Calculated properties

| formula | case | functional | minimum Zr–Cl bond length [angstrom] | longest Zr–Cl bond length [angstrom] | shortest distance from Zr to a coordinated hydroxide oxygen [angstrom] | longest Zr–O(hydroxide) bond length [angstrom] | length of the Zr–O(aqua) bond [angstrom] |
|---|---|---|---|---|---|---|---|
| ZrCl2(OH)3(H2O)⁻ (aq) | six-coordinate octahedral, total spin 0 | B3LYP-D4/C-PCM with no outer waters | 2.588 | 2.604 | 2.004 | 2.026 | 2.359 |